Simulation summary

* BaNbF7 [P2_1/m, #11]: HSE06 computed E<sub>g</sub> 6.96 eV
* TmZnGa [P63/mmc]: r2SCAN average volume per atom 19.1 Å3/atom